formula; space group; case; theory; remark; top optical phonon [cm⁻¹]
monoclinic C2H5N7O4; P21/c, monoclinic; 0.5 GPa; CHGNet 0.3.0+D3(BJ) (machine-learned potential); "doubtful: it relaxed to a cell whose proportions differ from the given one's by over 8%; without LO-TO splitting"; 3230
monoclinic Mo2S2SeTe; P21/m, monoclinic; -; PET-OMat-S (machine-learned potential); "doubtful: it relaxed to a cell whose proportions differ from the given one's by over 8%; without LO-TO splitting"; 438
YSc2Te3; P-3m1; -; MACE-MPA-0 (machine-learned potential); without LO-TO splitting; 172
orthorhombic Sc3ZnN; Cmcm, orthorhombic; -; PBEsol; without LO-TO splitting; 450
tetragonal Fe4Ir3Ni; I4/mmm, tetragonal; -; SevenNet-l3i5 (machine-learned potential); "not the ground state; doubtful: it relaxed to a cell whose proportions differ from the given one's by over 8%; without LO-TO splitting"; 261
rhombohedral SrOsF6; R-3, rhombohedral; -; SevenNet-l3i5 (machine-learned potential); without LO-TO splitting; 627
cubic MnIr2Sn; Fm-3m, cubic; -; MACE-MPA-0 (machine-learned potential); without LO-TO splitting; 199
rhombohedral CoCu2Al4; R-3m, rhombohedral; -; SevenNet-0 (machine-learned potential); without LO-TO splitting; 372
tetragonal TiRu2Ni; I-4m2, tetragonal; -; PBEsol; without LO-TO splitting; 244
tetragonal KGdRu2O6; P4/mmm, tetragonal; -; SevenNet-l3i5 (machine-learned potential); without LO-TO splitting; 620
monoclinic Nb3VCo2Si4; C2, monoclinic; -; PBEsol; without LO-TO splitting; 506
orthorhombic Ga3Al2P4Sb; Imm2, orthorhombic; -; PBEsol; without LO-TO splitting; 437
Sc4Pd4Cu4Ga2AlIn; I-42m; -; PET-OMAD-S (machine-learned potential); without LO-TO splitting; 288
rhombohedral Al13C2; R-3m, rhombohedral; -; HSE06; without LO-TO splitting; 853
monoclinic V2Ta2Mo3; C2/m, monoclinic; -; PET-MAD-S 1.6 (machine-learned potential); without LO-TO splitting; 240
TiSSe; -; nanosheet, +4% in-plane uniaxial strain perpendicular to the shortest lattice vector, other dimensions fixed; GFN1-xTB (tight binding); without LO-TO splitting; 294
tetragonal Ag2CuPbSe4; I-4, tetragonal; -; SevenNet-l3i5 (machine-learned potential); without LO-TO splitting; 184
monoclinic MnGe7SeTe7; Cm, monoclinic; -; PET-OMat-S (machine-learned potential); without LO-TO splitting; 178
tetragonal MgAu2SiS4; I-42m, tetragonal; -; N12; without LO-TO splitting; 492
monoclinic TeAsI; P21/m, monoclinic; -; rev-vdW-DF2; without LO-TO splitting; 206
monoclinic Cs2Te5; C2/m, monoclinic; -; PBEsol; without LO-TO splitting; 149
monoclinic Ta3Nb7; C2/m, monoclinic; -; PET-MAD-S 1.6 (machine-learned potential); without LO-TO splitting; 176
tetragonal MgScHf; I4mm, tetragonal; -; PBEsol; without LO-TO splitting; 242
monoclinic Ni2ZnSi2; C2/m, monoclinic; -; PBEsol; without LO-TO splitting; 409
orthorhombic Au4MnGa; Cmmm, orthorhombic; -; PBEsol; without LO-TO splitting; 212
δ-TiH2; Fm-3m; +2% uniaxial strain along [110]; LDA; "doubtful: the cells may differ in a second way, such as a distortion that only some of them made, so their differences needn't come from the stated change; without LO-TO splitting"; 1410
TiSiO4; F-43m; -; PBEsol; without LO-TO splitting; 1069
Zr4Ta4SiGe3; Pm; -; PET-OMAD-S (machine-learned potential); without LO-TO splitting; 375
Mg2Ge2NSb3; C2; -; PET-MAD-S 1.6 (machine-learned potential); without LO-TO splitting; 541
tetragonal Gd2Pt5Si2; P4/mmm, tetragonal; -; HSE06; without LO-TO splitting; 412
orthorhombic IrNi2Cu2; Imm2, orthorhombic; -; MACE-MPA-0 (machine-learned potential); without LO-TO splitting; 228
trigonal Sr2In6Cd; P-3m1, trigonal; -; PBEsol; without LO-TO splitting; 150